First-principles data

Formula  System  Method  Remark  Result
H-terminated Si(111)  reaction SnCl4(g) + H* → SnCl3* + HCl(g) (exchange with a surface group; the two bonds swap partners) at a surface Si atom, simulation box cross-sectional area: 1.15 nm2  rev-vdW-DF2//r²SCAN+rVV10  not checked against measurements; other bonds change too  ΔE‡ relative to the adsorbed reactants 1.54 eV; ΔETS (vs. separated reactants) 1.18 eV; back-reaction barrier from the surface-bound products 1.78 eV; effective activation barrier E_eff (maximum height of any state above any preceding state, desorption included) 1.55 eV
Al(CH₃)₃* dissociation to Al(CH₃)₂* + CH₃* on CH₃-precovered Ru(0001) (5.9 CH₃ nm⁻²)  slab area 1.02 × 10⁻¹⁴ cm² per cell  harmonic transition-state theory on RPBE//rev-vdW-DF2  the layer rearranges into a higher form than its reference, and a lower one may exist; may be too fast, as any rise to the separated fragments isn't counted; the reactant is unbound in this method, so this means little  base-10 logarithm of the forward reaction rate constant in s⁻¹ at 200 °C 10.3; base-10 logarithm of the forward reaction rate constant in s⁻¹ at 300 °C 10.9; base-10 logarithm of the forward reaction rate constant in s⁻¹ at 400 °C 11.3